DFT results

Formula & Space group & Functional & Result \\
\hline
titanium nickel carbide Ti$_{6}$NiC$_{4}$ & No. 63 & r2SCAN meta-GGA & unscreened plasma energy of free electrons 2.81 eV; least unscreened plasma energy over polarisations 1.60 eV; lowest plasmon 11.73 eV; sunlight absorbed by an opaque piece 47 %; daylight through a 10 nm film 27 %; width of hyperbolic range 0.00 eV \\
intermetallic Sc$_{3}$Pd$_{2}$Al & No. 123 & r2SCAN meta-GGA & unscreened plasma energy of free electrons 4.59 eV; least unscreened plasma energy over polarisations 3.40 eV; lowest plasmon 12.14 eV; plasmonic quality −ε1/ε2 at 633 nm 0.27; sunlight absorbed by an opaque piece 42 %; daylight through a 10 nm film 36 % \\